Computed values

Task: estimate the DFT (PBEsol) result for the (10-10) surface plane of nickel germanide (NiGe) in No. 191 (5.7 Å film) (remark: doubtful: the k-mesh, or the interpolation on it, may be too coarse).
Answer: density of states within about 0.2 eV of the Fermi level 0.628 states/eV per atom

Q: What does DFT (r2SCAN) give for Co substituting for Fe (site 1 of 4) in Fe7PtNi6 in P4/mmm (7.14% Co)?
A: The density of states within about 0.4 eV of the Fermi level is 0.604 states/eV per atom, the spin polarisation near the Fermi level is -54.98 %, the net spin moment of the cell is 47.48 μB and the largest spin moment on one atom is 3.062 μB.

Task: estimate the hybrid DFT (HSE06) result for Ni6Pd3Pt in No. 6 (remark: doubtful: it includes the strain energy of another functional's geometry).
Answer: formation energy -0.24 eV/atom

Q: What does DFT (r2SCAN) give for AlIn2PdPtRhZr3 in No. 6?
A: The density is 9.229 g/cm³, the mean distance to the nearest neighbour is 2.677 Å, the lattice constant a is 7.389 Å, the lattice constant b is 3.500 Å, the lattice constant c is 7.470 Å and the β of the conventional cell is 119.5 °.

Q: What does hybrid DFT (HSE06) give for AlKTe2 in No. 15?
A: The volume is 37.8 Å³/atom.

Task: estimate the r²SCAN+D3(BJ) result for Sb substituting for S (site 2 of 6) in ZrSnPtS6 in P3m1 (1 in 24).
Answer: lattice constant a 3.626 Å, lattice constant c 17.16 Å, mean distance from the doped site to its 3 nearest neighbours 2.891 Å and change in volume per atom 1.585 %

Task: estimate the hybrid DFT (HSE06) result for Al substituting for B in Ca3BSbO3 in P63/mmc (1 in 6).
Answer: lattice constant a 5.210 Å, lattice constant c 12.77 Å, mean distance from the doped site to its 3 nearest neighbours 1.672 Å and change in volume per atom 2.561 %

Task: estimate the r²SCAN+SOC result for the (100) surface of FrGaP in Immm (3.9 Å film).
Answer: theoretical band gap 1.77 eV

Task: estimate the DFT (PBEsol) result for FrAlPo2 in C2/c.
Answer: static dielectric constant 10.2

Task: estimate the r²SCAN+D3(BJ)-ATM result for Bi substituting for Te in Fr2ZnTe2 in C2/c (1 in 12).
Answer: net spin moment of the cell 1 μB and largest spin moment on one atom 0.334 μB

Task: estimate the hybrid DFT (HSE06) result for the neutral Nb vacancy (V_Nb) (site 1 of 3) in Nb3O10Ta in No. 1 (28-atom cell).
Answer: theoretical widest gap near the Fermi level 3.897 eV, theoretical gap between filled and empty levels 3.897 eV, net spin moment of the cell 1 μB and largest spin moment on one atom 0.410 μB

Task: estimate the r²SCAN+SOC result for the (110) surface plane of NbRuTa2 in No. 225 (11.3 Å film).
Answer: surface energy 2.71 J/m2